{"compound": "monoclinic La₃LuO₆", "space_group": "Pm, #6", "system": "+5.4% shear strain between [001] and [010]", "method": "HSE06@PBE", "calculated smallest direct gap [eV]": 5.920}
{"compound": "tetragonal Ge₅HfN₈", "space_group": "I-4, #82", "method": "PBE0", "calculated smallest direct gap [eV]": 3.186}